Calculated properties

- SrSn2Se3, (010) film, about 11 Å thick (on the ordered crystal's own axes): HSE06 theoretical minimum direct energy gap 1.370 eV
- ScAgSn(10-10) surface [P6_3mc], thickness t = 11.8 Å: r2SCAN density of states within about 0.2 eV of the Fermi energy 0.441 states/eV per atom
- Ra2AsI(11-20) surface [R-3m], thickness t = 9.8 Å: HISS theoretical minimum direct energy gap 1.484 eV
- Fr2AgAuCl6(100) surface [I4/mmm], thickness t = 10.9 Å: r2SCAN theoretical energy band gap 1.18 eV
- Sn2PtS6 [C2/m], free-standing 2D crystal, 2L: rVV10 theoretical minimum direct energy gap 1.505 eV
- Ti4W(010) surface [P2_1/m], thickness t = 4.6 Å: r2SCAN+SOC density of states within about 0.2 eV of the Fermi energy 1.694 states/eV per atom
- Ta3Pt4, (110) slab, approximately 7 Å thick, with Nb on the outermost Ta sites: HSE06 theoretical energy band gap 0.00 eV
- MgZr3Co2(101) surface [P4/mmm], thickness t = 11.8 Å: PET-OMat-S (machine-learned potential) surface formation energy 1.39 J/m²
- La2YCu3O6 [C2/m]: SevenNet-0 (machine-learned potential) (remark: without LO-TO splitting) highest phonon wavenumber at q = 0 (without LO–TO splitting) 674 1/cm
- SrPtGa3(100) surface [I4mm], thickness t = 6.5 Å: r2SCAN average nearest-neighbour interatomic distance 2.669 Å, film thickness t from the outermost nuclear positions 4.712 Å, shortest interatomic contact 2.495 Å
- Sc5AsSe5(100) surface [C2/m], thickness t = 17.1 Å: HSE06 (remark: doubtful: it includes the strain energy of another functional's geometry) surface formation energy 1.29 J/m²
- Ag2AlF5, (010) slab, thickness ≈ 14 Å, indices referred to the ordered cell: HSEsol ionization energy 8.12 eV
- Zr3Fe2Cu [P4/mmm]: SCAN+rVV10 (remark: doubtful: it includes the strain energy of another functional's geometry) enthalpy of formation -0.15 eV/atom
- Ru3Pt2Ni(11-20) surface [P3m1], thickness t = 6.8 Å: HISS theoretical energy band gap 0.00 eV
- In3GaP4(100) surface [I-42m], thickness t = 11.5 Å: MS-PBEl E_vac − E_CBM 3.82 eV
- Cu2SnS2Se(110) surface [Cmc2_1], thickness t = 5.8 Å: HSE06 theoretical minimum direct energy gap 1.641 eV